Simulation summary

Crystal	Symmetry	Case	Method	Remark	Result
bridgmanite (magnesium metasilicate)	Pnma, orthorhombic	Pb incorporated on the Mg sublattice (Pb_Mg), 1 out of 8	AM05	doubtful: it includes the strain energy of another functional's geometry	substitution energy 6.4 eV
Y4ZnC2Bi	P-6m2	-	optPBE-vdW	-	computed band gap 0.0 eV
hexagonal rubidium nickel tribromide	P6_3/mmc, hexagonal	(10-10) face, t_film = 6.3 Å	DFT (PBEsol)	not the ground state	magnetic moment 0.4 μB per atom
tetragonal CLa5Se4	I4, tetragonal	neutral La self-interstitial (La_i), 40-atom simulation cell, with respect to the elemental phases	DFT-LDA	doubtful: it includes the strain energy of another functional's geometry	formation energy 2.3 eV